First-principles data

BEEF-vdW on rev-vdW-DF2 geometries gives an ordered monolayer of the alcohol C10H5F17O (R-OH → RO* + ½ H2, R = 1H,1H,2H,2H-perfluorodecyl) on (111) face of bare iridium (Γ = 2.62 molecules nm⁻², 1/cell) (remark: not checked against measurements) a Φ_bare of 5.72 eV.